Relaxed structures from a DFT study of the etch step (*NH)2(*O)SiF + CH3F(g) → (*NH)2SiF2 + *OCH3 (CH3F breaking the Si-O back bond; NH in place of two of the site's O neighbours) on α-cristobalite SiO2(101) with 4.9 single silanols per nm²

They can include metastable forms, forms that only their symmetry keeps from distorting, and reference structures, such as a clean host or a free molecule. Many lattices were held, and may come from another functional. Learned potentials proposed many of the starting structures, and made any amorphous part.

A slab (1 C, 2 F, 20 H, 2 N, 61 O and 32 Si atoms), relaxed in r2SCAN+rVV10 with the first 40 atoms held:
118
Lattice="12.8567 0 0 -2.0524 12.6918 0 0 0 22.5" pbc="T T F"
H 7.08 2.814 6
H 3.353 5.987 6
H -0.375 9.16 6
H 8.755 12.333 6
H 1.73 0.184 6.474
H 10.859 3.357 6.474
H 7.132 6.53 6.474
H 3.405 9.703 6.474
O 5.86 1.102 7.332
O 2.133 4.275 7.332
O 11.262 7.448 7.332
O 7.535 10.621 7.332
Si 6.589 2.542 7.355
Si 2.862 5.715 7.355
Si -0.866 8.888 7.355
Si 8.264 12.061 7.355
Si 2.254 0.295 7.843
O 9.267 0.518 7.774
Si 11.383 3.467 7.843
O 5.539 3.691 7.774
Si 7.656 6.64 7.843
O 1.812 6.864 7.774
Si 3.929 9.813 7.843
O 10.941 10.037 7.774
O 0 2.816 7.898
O 9.129 5.989 7.898
O 5.402 9.162 7.898
O 1.675 12.335 7.898
Si 5.232 0.017 8.345
O 2.383 1.84 8.29
Si 1.505 3.19 8.345
O 11.512 5.013 8.29
Si 10.634 6.363 8.345
O 7.785 8.186 8.29
Si 6.907 9.536 8.345
O 4.058 11.358 8.29
O 7.806 2.577 8.414
O 4.078 5.75 8.414
O 0.351 8.923 8.414
O 9.481 12.096 8.414
Si 5.378 4.888 8.842
Si 10.778 11.24 8.848
Si 9.102 1.713 8.87
O 10.409 2.666 8.861
O 6.676 5.85 8.864
Si 1.654 8.064 8.853
O 2.954 9.024 8.868
O -0.77 12.189 8.869
O 5.194 0.666 9.818
O 1.574 3.88 9.799
O 10.722 7.048 9.801
O 6.878 10.183 9.83
O 5.193 4.234 10.306
O 10.552 10.687 10.349
O 8.931 1.151 10.394
O 1.496 7.476 10.352
O 0.216 2.175 11.204
Si 0.92 3.628 11.241
O 9.139 5.521 11.178
Si 10.043 6.856 11.242
Si 4.678 0.511 11.341
Si 6.345 9.88 11.318
O 5.732 8.384 11.394
O 1.953 11.726 11.46
O -0.148 4.791 11.566
O 9.102 8.115 11.573
O 3.54 1.603 11.708
H 6.747 0.117 11.776
Si 5.765 4.409 11.808
Si -1.709 10.896 11.839
O 5.173 10.917 11.762
Si 9.55 1.51 11.863
O 9.777 3.117 11.941
Si 2.012 7.653 11.878
O -0.237 10.245 11.918
O 7.262 3.806 11.953
O 10.993 0.811 12.082
O 3.507 7.07 12.076
Si 8.766 4.346 12.226
O 5.908 5.959 12.175
O -1.543 12.454 12.226
N 6.082 0.734 12.271
Si 12.546 1.146 12.341
O 2.067 9.208 12.306
O 2.078 3.705 12.371
O 11.199 6.793 12.377
Si 5.074 7.309 12.414
O 7.568 10.074 12.367
Si 1.266 10.608 12.393
Si -0.348 5.905 12.725
Si 3.361 2.811 12.772
O 4.702 3.7 12.798
O 0.965 6.847 12.825
Si 8.859 9.191 12.754
O 10.157 10.154 12.886
H 4.251 9.633 13.138
C 4.677 10.628 13.087
N 8.603 0.968 13.18
H 3.893 11.336 13.322
Si 6.98 1.133 13.642
O 8.939 4.908 13.746
O -0.096 1.825 13.809
H 5.479 10.718 13.826
H 9.194 0.556 13.895
O 1.316 11.228 13.901
O 5.21 7.734 13.973
H 0.814 1.817 14.146
H 9.838 4.861 14.1
O -0.717 5.183 14.139
O 2.955 2.226 14.241
O 8.494 8.443 14.154
F 6.578 2.52 14.286
H -0.313 4.325 14.314
H 8.923 7.6 14.335
H 6.107 7.876 14.3
H 1.104 10.645 14.634
H 3.522 1.565 14.65
F 6.76 0.183 14.903
